Rh(001) on HfO2(110) (polar orthorhombic hafnia structure) | r2SCAN+rVV10 | vertical distance across the interface: 2.01 angstrom
cubic AlAs(110) on a ferroelectric orthorhombic HfO2(110) substrate | r2SCAN+rVV10 | W_sep: 1.34 J/m² | shortest nearest-neighbour distance across the interface: 1.78 angstrom | interfacial dipole: 2.07 eV
MnNi2 (space group Cmmm, #65) | r²SCAN | cell volume per atom: 11.5 A^3/atom
Fm-3m Au(111) on I4/mmm Bi2O2Te(101), fit 3 | r2SCAN+rVV10 (remark: this method failed a lab check: work of separation) | W_sep: 0.947 J/m²
P63/mmc Ho(10-10) on Pa-3 PtP2(100) | r2SCAN+rVV10 | shortest nearest-neighbour distance across the interface: 2.66 angstrom | interfacial dipole: -1.83 eV
ferroelectric LN | r²SCAN | ρ: 4.64 g/cm^3 | energy relative to the most stable decomposition products: -27 meV per atom | atomisation energy per atom: 6.10 eV per atom; vs experiment: density 4700 kg/m³ (single crystal, trigonal 3m)
tetragonal WSi2(001) on a cubic CdTe(100) substrate | r2SCAN+rVV10 | shortest nearest-neighbour distance across the interface: 2.73 angstrom | interfacial dipole: 0.178 eV
fcc Au(110) on a spinel Mg2GeO4(110) substrate, coincidence cell 2 | r2SCAN+rVV10 | shortest nearest-neighbour distance across the interface: 2.24 angstrom | interfacial dipole: -0.736 eV
Imma SiB3(100) on Fm-3m PbSe(100) | r2SCAN+rVV10 | W_sep: 1.99 J/m² | shortest nearest-neighbour distance across the interface: 2.05 angstrom | interfacial dipole: 1.13 eV
α-Al(100) on a tetragonal Ca4As2O(001) substrate | r2SCAN+rVV10 (remark: this method failed a lab check: work of separation) | W_sep: 0.837 J/m²
rhombohedral Zr3O(11-23) on a zinc-blende ZnTe(100) substrate | r2SCAN+rVV10 with HSE06 band edges (remark: this method failed a lab check: a barrier's change between two metals on one substrate) | ΦBn: 0.713 eV | ΦBp: 1.32 eV
Cmc21 Si2N2O(110) on F-43m SiC(110) | r2SCAN+rVV10 with HSE06 band edges | valence band offset of Si2N2O with respect to SiC: -1.24 eV | conduction band offset of Si2N2O with respect to SiC: 3.19 eV
rhombohedral AlF3(01-12) on a rhombohedral InGaZnO4(11-20) substrate | r2SCAN+rVV10 | W_sep: 0.849 J/m² | shortest nearest-neighbour distance across the interface: 1.79 angstrom | interfacial dipole: 2.30 eV
Fd-3m TiW(110) [bcc (110)] on P-4m2 CdZnTe2(100) [zincblende (110)], fit 4 | r2SCAN+rVV10 (remark: this method failed a lab check: work of separation) | W_sep: 1.99 J/m²
amorphous Al2O3 with a CuMo metal gate | r²SCAN (remark: a learned potential made the glass) | workfunction of the detached gate metal: 4.10 eV | work of separation W_sep without relaxation: 1.51 J/m²
β-Ba2TiO4(10-1) with a monoclinic Cu2GeSe3(010) overlayer | r2SCAN+rVV10 with HSE06 band edges | valence band offset of Cu2GeSe3 with respect to Ba2TiO4: 3.67 eV | conduction band offset of Cu2GeSe3 with respect to Ba2TiO4: -1.61 eV
perovskite Ti3AlN(100) on a cubic SrO(100) substrate | r2SCAN+rVV10 | shortest nearest-neighbour distance across the interface: 2.13 angstrom | interfacial dipole: 3.09 eV
tetragonal AgYTe2(001) on a SiO2(001) (P41212) substrate | r2SCAN+rVV10 | shortest nearest-neighbour distance across the interface: 2.06 angstrom
P42/nmc ZrO2(001) on Pnnm FeAs2(010), fit 2 | r2SCAN+rVV10 | W_sep: 0.828 J/m² | shortest nearest-neighbour distance across the interface: 1.85 angstrom | interfacial dipole: -0.773 eV
cubic Si(110) with a cubic LiI(100) overlayer, coincidence cell 2 | r2SCAN+rVV10 with HSE06 band edges | valence band offset of LiI with respect to Si: -1.82 eV | conduction band offset of LiI with respect to Si: 2.03 eV
P-4m2 AlGaAs2(001) [zincblende (100)] on Fm-3m PrN(100) | r2SCAN+rVV10 with HSE06 band edges (remark: 4f levels left out) | valence band offset of AlGaAs2 with respect to PrN: 0.372 eV | conduction band offset of AlGaAs2 with respect to PrN: 1.70 eV
Ni7Ir (space group Fm-3m, #225), (100) facet | r²SCAN | surface energy σ: 2.55 J/m²
fcc Cu(100) on a rhombohedral CaSnF6(11-20) substrate | r2SCAN+rVV10 | shortest nearest-neighbour distance across the interface: 2.08 angstrom | interfacial dipole: 0.809 eV
rhombohedral PdCoO2(0001) on a cubic Cs2PtCl6(110) substrate, coincidence cell 2 | r2SCAN+rVV10 with HSE06 band edges (remark: this method failed a lab check: a barrier's change between two metals on one substrate) | ΦBn: 0.408 eV | ΦBp: 2.75 eV
Pb(111)/HfO2(100) (polar orthorhombic hafnia type) | r2SCAN+rVV10 | vertical distance across the interface: 2.72 angstrom
hexagonal La(0001) on a cubic CdS(110) substrate | r2SCAN+rVV10 with HSE06 band edges (remark: this method failed a lab check: a barrier's change between two metals on one substrate) | ΦBn: -0.0451 eV | ΦBp: 2.16 eV
α-Al(100) on a cubic ZrN(100) substrate | r2SCAN+rVV10 | W_sep: 1.66 J/m² | shortest nearest-neighbour distance across the interface: 2.12 angstrom | CPD: 2.34 eV
α-Al(110) on a hexagonal CaIn2P2(0001) substrate, coincidence cell 2 | r2SCAN+rVV10 | shortest nearest-neighbour distance across the interface: 2.71 angstrom | interfacial dipole: -0.227 eV
monoclinic Ga2O3(100) with a tetragonal LaOF(100) overlayer | r2SCAN+rVV10 with HSE06 band edges | valence band offset of LaOF with respect to Ga2O3: 0.547 eV | conduction band offset of LaOF with respect to Ga2O3: 2.77 eV
rhombohedral Sb2Te3(0001) on a trigonal La2O3(01-11) substrate | r2SCAN+rVV10 | W_sep: 0.370 J/m² | shortest nearest-neighbour distance across the interface: 3.12 angstrom | interfacial dipole: 0.254 eV
tetragonal ZrO2(100) on a trigonal SiO2(10-10) substrate | r2SCAN+rVV10 | shortest nearest-neighbour distance across the interface: 1.63 angstrom
gallium phosphite (space group P63/m, #176) | r²SCAN | strain ε of the best symmetry-retaining coincidence lattice with 4H-SiC(0001): 22.5 % | minimum matching area on 4H-SiC(0001) within 2% lattice mismatch: 221 Å² | lattice mismatch strain on 4H-SiC(0001) (best simple match that preserves symmetry): 22.5 % | in-plane strain for the closest simple match to a 4H-SiC(0001) substrate: 22.5 %